α-Al$_{2}$O$_{3}$ (R$\bar{3}$c), Ca–Zr complex (Ca$_\text{Al}$–Zr$_\text{Al}$), global-minimum configuration found for each charge state
functional: DD-r2SCAN
remark: the supercell may bias an open shell's anisotropy; not checked against measurements
change in formation energy per unit tensile biaxial strain in the (001) plane for charge state +1 with the Fermi level at the valence band maximum: -629 meV/%
strain sensitivity of the defect formation energy under [100] uniaxial tensile stress, signed minimum over orientations (q = +1, Fermi level at VBM): -254 meV/%
upper limit over orientations of the formation energy vs. tensile strain slope, uniaxial stress along [100], charge +1, Fermi energy at the valence band edge: -202 meV/%

YAG (Y3Al5O12) (Ia-3d), Pb on Y's site
functional: r²SCAN
lead Bader net charge at a total defect charge of +1: 2.14 e
lead Bader net charge at a total defect charge of -1: 1.37 e

Br at the Σ5 symmetric tilt grain boundary with [001] tilt axis and (310) GB plane in bcc Mo, solute on the Mo site 1.2 Å away from the interface plane, boundary area of 0.78 nm² per solute atom
functional: r²SCAN
remark: this method missed its lab check
segregation energy relative to a substitutional site in bulk Mo (negative = favorable segregation): -1.45 eV

c-BN, native N interstitial, μ$_{tot}$(q = +1) = 2 μB, μ$_{tot}$(q = 0) = 1 μB
functional: DD-r2SCAN + one-dimensional multiphonon theory with HSE06 coupling
remark: such values missed their lab check badly, and real capture can be far faster
direct NMP hole capture cross section, 300 K, charge state 0: 2.3e-19 cm²

Ba/Ta co-doped tetragonal ZrO$_{2}$ (P42/nmc) with 6.25% Ba and 12.5% Ta on the cation sites, stress-free, Zr$_{26}$Ta$_{4}$Ba$_{2}$O$_{64}$ SQS supercell, one configuration
functional: r2SCAN+rVV10
remark: the tetragonal cell is distorted, and is tetragonal only on average
ECN(O): 3.1
average first-shell bond length of O: 2.130 angstrom

the intermediate in the aqueous cleavage of the Ge-O bond of Ge(SiH3)3-OH (a cluster model of SiGe) by HF with H3O⁺, 3 further explicit waters, etchant at 1 mol/L, its parts already together, associative path; at this point: adduct
functional: ωB97M-V/SMD//B3LYP-D4
Wiberg bond order between the central Ge and the leaving O: 0.18
IAO net charge q(Ge) of the central atom: 0.32 e
IAO charge q(O) of the leaving atom: -0.75 e
Wiberg bond order of the new Ge–F bond: 0.42

baddeleyite-type HfO$_{2}$, Al–Al complex (Al$_\text{Hf}$–Al$_\text{Hf}$), spin magnetic moments of 1 and 0 μB in charge states -1 and -2, respectively, metastable in charge state -2
functional: r²SCAN
remark: one charge is never the lowest (negative U); such barriers missed their lab check, and real ones can be far lower
electron capture barrier E$_{b}$ (classical, CCD, initial charge state q = -1): 1.68 eV

bare Pt(111), C atom (in C9H15Pt; bonded to 3 H and Pt; 5.8 Å above the adsorbate-free surface's top heavy atom; one of 2 alike) of the adsorbed product of the step Pt(MeCp)Me3 → C9H15Pt* + H* (Pt(MeCp)Me3 dissociates at a C-H bond of the ring's methyl), coverage 0.94 per nm²
functional: r2SCAN ΔSCF on r2SCAN+rVV10 geometries
remark: not checked against measurements; the program warned about the relaxation's electronic state; the product may have lower forms
initial-state part of the C 1s shift (relative to C bonded to 3 H and Pt in gaseous Pt(MeCp)Me3, after adding the adsorbate-free surface's work function): 2.61 eV

non-crystalline Ga-Zn oxide of metal composition Ga:Zn = 1:1, Zn atom (with a share of the trapped electrons; neighbours O at 1.95, 2.09 and 2.14 Å; H at 2.18 Å; nearest metal Ga at 2.47 Å; 2.08 Å from the defect) at an O vacancy holding one H (charge -1; as H on metal; the missing O was bonded to 2 Ga and 1 Zn; nearest metals Ga at 1.9 Å, Zn at 2.1 Å, Ga at 2.6 Å, Zn at 3.0 Å and Zn at 3.1 Å)
functional: HSE06 ΔSCF on r2SCAN geometries
remark: not checked against measurements; a learned potential made the glass; metals trap two of the electrons; without the cell's charged background, about 0.2 eV higher per unit of positive charge
Zn 2p BE shift vs. mean Zn BE of the defect-free film: -0.09 eV

3C-SiC, Cu substituting for Si, 3C polytype, charge 0, spin 3/2, about Td symmetry, nucleus: C with 3 Si at 1.86 Å and 1 Cu at 2.01 Å, 2.01 Å from the atom with the most spin, mean of 4 alike
functional: r2SCAN on HSE06 geometries
∫(ρ↑ − ρ↓) dV over the atom's Voronoi cell: 0.382 electrons

bare Si(100), with buckled dimers (p(2×2)), one impact of a neutral 25 eV Xe atom, incident along the normal, aimed at a point 0.1 Å from the highest Si atom, on a line that passes 0.10 Å from Si at the top and 1.82 Å from Si 1.4 Å below the top, slab at 0 K, depths below the host's highest atom, negative above it
functional: r2SCAN molecular dynamics
remark: one trajectory, not a mean
E$_{kin}$ of the projectile at 1.3 fs: 25.00 eV
E$_{kin}$ of the projectile at 11.6 fs: 24.89 eV
E$_{kin}$ of the projectile at 22.4 fs: 24.29 eV
E$_{kin}$ of the projectile at 33.4 fs: 22.58 eV
E$_{kin}$ of the projectile at 45.1 fs: 17.64 eV
E$_{kin}$ of the projectile at 47.6 fs: 16.07 eV

reaction CO* → C* + O* on Al/Co-terminated CoAl(110) precovered with 6.6 CO per nm², periodic surface cell of 0.91 square nanometres
functional: harmonic transition-state theory on RPBE//rev-vdW-DF2
remark: the layer rearranges into a higher form than its reference, and a lower one may exist; any barrier to entering the layer is left out
log10 γ (reaction probability per gas-phase collision with the surface, no blocking by the layer, 300 °C): -14.3

TiAlN2 (I41/amd), Pd migration by the vacancy mechanism, an ordered alloy, on N's site, paired with a vacancy of N
functional: r²SCAN
remark: not checked against measurements; activation energies built on it missed their lab check
migration barrier within the (001) plane: 3.81 eV
upper-bound activation energy for migration in three dimensions: 4.05 eV
energy of the highest solute–vacancy exchange transition state above the lowest-energy solute–vacancy pair: 1.50 eV

N dopant at the O site of amorphous Ga-Zn-O with cation ratio Ga:Zn = 1:2, threefold O site in the pristine host with Ga at 1.77 Å and Zn at 1.90 and 1.96 Å, E$_{F}$ = E$_{C}$, ½N$_{2}$ and ½O$_{2}$ as references
functional: HISS
remark: a learned potential made the glass; not checked against measurements, and a related check on crystals missed; a single hole may be bound too weakly; one site in one model
formation energy at charge 0: 4.68 eV

bare anatase TiO$_{2}$(001) surface, etch step COF2(g) → COF (on 1 O and 1 Ti) + F (on 1 Ti) (COF2 breaking its C-F bond), in-plane supercell area: 1.28 nm2
functional: r2SCAN+rVV10
remark: the saddle covers only a later part of the step; the surface is metastable, as it has a lower form
r(F-C) at the TS, bond broken: 1.53 angstrom
lower-bound estimate of the imaginary harmonic frequency at the transition state: 116 cm⁻¹

reaction Rh(cod)(Cp)* + O* → Rh(cyclo[CH2CH2CHCHCH2CHCHCH])(Cp)* + OH* on Rh(111) precovered with 7.6 O per nm², 1.57 nm² cell, cod: 1,5-cyclooctadiene
functional: harmonic transition-state theory on rev-vdW-DF2
remark: this method missed its lab check on clean surfaces' barriers; the layer rearranges into a higher form than its reference, and a lower one may exist; the layer has a lower arrangement that the search missed; the search may have missed a lower arrangement of the layer; may be too fast, as any rise to the separated fragments isn't counted
log10 of the forward rate constant in s⁻¹ at 200 °C, per site at unit coverages: 5.0
log10 of the forward rate constant in s⁻¹ at 300 °C, per site at unit coverages: 6.5
log10 of the forward rate constant in s⁻¹ at 400 °C, per site at unit coverages: 7.6

monolayer of SnS-type PbGeTe$_{2}$ whose upper sublayer holds Ge and Te and whose lower sublayer holds Pb and Te, in a form that is relaxed from a start with the two planes slid opposite ways, and the metals close together between the chalcogens, on the polar form's lattice
functional: r²SCAN
remark: not checked against measurements
energy difference ΔE relative to the polar phase: 158.76 meV per 4-atom cell

a free-standing (211) film of 5 cation layers cut from antipolar orthorhombic (Pbca) ZrO2, indexed on a 10.1 × 5.3 × 5.1 Å cell, with 3 HF taken up on each face per 91 Å² cell
functional: one-shot HSE06 on r2SCAN+rVV10 orbitals and geometries
remark: not checked against measurements; sensitive to the arrangement of H; the k-mesh can miss a band edge
electron affinity (EA) based on the bulk conduction band edge, averaged over the top and bottom surfaces: 2.37 eV

Zr–O bond cleavage by F⁻ in the zirconium silicate cluster model Zr(OSiH$_{3}$)$_{2}$(OH)-OSiH$_{3}$ in aqueous solution, 3 additional explicit water molecules, 1 M etchant, pathway in which the metal first binds the incoming group
functional: LC-ωPBE-D3(BJ)/SMD//B3LYP-D4
remark: this method missed its lab check; includes the metal's uptake of water; the metal may hold too few waters; forms with a further bridge, which can be much lower, were left out
G(reactant complex) − G(separated reactants) at 25 °C: -14.6 kJ/mol
ΔG$_{TS1}$ relative to the sum of the isolated reactants (Zr–F bond making, T = 25 °C): 21.2 kJ/mol
G$_{rel}$ of the 1st intermediate (intact bond, new metal-bound group other than H2O, T = 25 °C, referenced to separated reactants): -50.1 kJ/mol
Gibbs free energy of TS2 (2 H transfers) relative to the separated reactants at 25 °C: -10.7 kJ/mol
Gibbs free energy change at 25 °C from the separated reactants to the second intermediate, with the bond intact and a new non-water ligand on the metal center: -22.0 kJ/mol
G(TS3, Zr-O breaking) − ΣG(isolated reactants) at 25 °C: 2.0 kJ/mol

low quartz (SiO$_{2}$), Hf–Mg complex (Hf$_\text{Si}$–Mg$_\text{Si}$), charge -1, spin 1/2, about C1 symmetry, nucleus: O with 1 Si at 1.58 Å and 1 Mg at 1.88 Å, 2.41 Å from the atom with the most spin
functional: r2SCAN on HSE06 geometries
remark: HSE06, which gave the structure, may spread the hole too far; in a test radical the isotropic part was over 25% off the all-electron value
a$_{iso}$(¹⁷O): -52.5 MHz
A$_{dip}$(¹⁷O) (A∥ = A$_{iso}$ + 2A_dip): -36.0 MHz

amorphous In-Ga oxide (In:Ga = 3:1), In atom (bonded to 5 O; 3.46 Å from the defect) at an O vacancy holding one H (charge +1; as H on metal; the missing O was bonded to 4 In; nearest metals In at 2.2 Å, In at 2.4 Å, In at 2.6 Å, In at 2.7 Å and Ga at 2.9 Å)
functional: HSE06 on r2SCAN geometries
remark: such values missed their lab check, which had only other elements; a learned potential made the glass
¹¹⁵In NQCC (C_Q): -140 MHz

gas-phase ligand-exchange reaction TiHCl$_{3}$ + AlH$_{3}$ → TiH$_{2}$Cl$_{2}$ + AlH$_{2}$Cl
functional: ωB97M-V//ωB97X-D3(BJ)
remark: not checked against measurements
enthalpy change from reactants to products at 298 K: 24.9 kJ/mol
Gibbs free energy change for the reaction at 100 °C and 1 bar: 17.6 kJ/mol
Gibbs free energy change for the reaction at 200 °C and 1 bar: 15.3 kJ/mol
Gibbs free energy change for the reaction at 300 °C and 1 bar: 13.0 kJ/mol
Gibbs free energy change for the reaction at 400 °C and 1 bar: 10.7 kJ/mol

ordered AlSb$_{0.125}$As$_{0.875}$ (F$\bar{4}$3m), Te substituting for As, ordered alloy, 24g site, 4 Al neighbours at a mean 2.47 Å
functional: HSE06 + a hydrogenic model with r2SCAN's band mass
remark: this method missed its lab check
trap level E$_{t}$ − E$_{v}$ (+1/0): 1.63 eV
trap depth E$_{c}$ − E$_{t}$ (+1/0): 0.03 eV

antipolar orthorhombic Pbca ZrO$_{2}$ with cation fractions of 6.25% lanthanum and 6.25% vanadium, stress-free, Zr$_{28}$La$_{2}$V$_{2}$O$_{64}$ SQS supercell, one configuration
functional: r²SCAN
remark: not checked against measurements
shortest edge length of the pseudo-cubic unit cell: 5.074 angstrom
median of the three pseudocubic lattice parameters: 5.128 angstrom
longest pseudocubic lattice parameter: 5.294 angstrom

splitting of Si(OH)$_{3}$-OGe(OH)$_{3}$ (model cluster for the oxide of SiGe) at its Si–O bond with H$_{2}$PO$_{4}$⁻ as the etchant in aqueous medium, plus 3 explicit H2O, etchant conc. 1 M, proceeding associatively
functional: ωB97M-V/SMD//B3LYP-D4
remark: this method missed its lab check
gas-phase electronic term ΔE‡_gas of the Gibbs energy of activation at 25 °C: 56.3 kJ/mol
continuum solvation component of the Gibbs free energy barrier at 25 °C: 2.3 kJ/mol
contribution of the zero-point energy change to the free energy of activation at 25 °C: -4.8 kJ/mol
ΔH$_{therm}$ contribution to ΔG‡(25 °C): -4.4 kJ/mol
entropic barrier −TΔS‡ at 25 °C: 11.3 kJ/mol

V_O defect in amorphous In-Ga-Zn oxide, In/Ga/Zn = 2/1/2, number of atoms: 161, sample index: 1
functional: HSE06 (relaxed in HSE06)
remark: a learned potential made the glass; not checked against measurements; the RPA puts such levels lower in energy
thermodynamic (+2/0) level measured downwards from the conduction band minimum, with the site optimized separately for each charge state: -0.59 eV

cyclo[C(CH$_{2}$CH$_{3}$)CH$_{2}$CH$_{2}$CH$_{2}$CH]* + * → cyclo[C(CH$_{2}$CH$_{3}$)CH$_{2}$CH$_{2}$CHCH]* + H* over Ir(100)
functional: rev-vdW-DF2
remark: not checked against measurements
reaction energy with each species adsorbed separately: -0.51 eV

interstitial H near the interface of ZrO$_{2}$/SiO$_{2}$ on Si(001), 0.4 Å into the amorphous ZrO2 from interface 2, the first interface of SiO2 with ZrO2, bonded to 1 O at charge +1, bonded to 2 Zr at charge -1, Fermi level at the VBM of Si, against H2 molecules
functional: r²SCAN
remark: one site in one model; its depth differs with its charge; not checked against measurements
formation energy of the defect with charge q = -1: 0.59 eV

the reaction Ti(N(CH3)2)4(g) + 7 AlH3(N(CH3)3)(g) → Al3Ti(s) + 4 AlH2(N(CH3)2)(g) + 7 N(CH3)3(g) + 13/2 H2(g)
functional: CCSD(T) with measured sublimation enthalpies and rev-vdW-DF2's formation energy of the solid
enthalpy of reaction at 298 K: 2.59 eV

clean bixbyite-type Y$_{2}$O$_{3}$(111), etch step CH3F(g) → CH3 (on 1 O) + F (on 3 Y) (CH3F breaking its C-F bond), lateral cell size: 1.94 nm²
functional: HSE06-D3(BJ)//r2SCAN+rVV10
calculated band gap of the thin slab before the reaction step, including surface states: 4.36 eV
E$_{HOMO}$ (slab, before reaction, vs. vacuum): -6.38 eV
energy of the lowest unoccupied state of the initial slab, referenced to vacuum: -2.01 eV
calculated E$_{g}$ of the thin slab at the TS, surface states included: 2.63 eV
calculated gap between the highest occupied and lowest unoccupied levels of the thin slab with adsorbed products, including surface states: 4.38 eV

GaSb (gallium antimonide), Sb vacancy, μ$_{tot}$(q = 0) = 1 μB, μ$_{tot}$(q = -1) = 0 μB
functional: HISS
remark: one charge is never the lowest (negative U); the same atoms are lower as another defect; from an extrapolated curve; such values missed their lab check
Franck–Condon shift d$_{FC}$ in charge state 0, from the geometry of charge state -1: 0.65 eV

splitting of Ni(PF$_{3}$)$_{4}$* into Ni(PF$_{3}$)$_{3}$* + PF$_{3}$* on the mixed nickel/silicon-terminated NiSi(111) surface
functional: harmonic transition-state theory on optB88-vdW//rev-vdW-DF2
remark: the same calculation in rev-vdW-DF2 missed its lab check on barriers
log10 of the reactive sticking probability at 300 °C: -7.4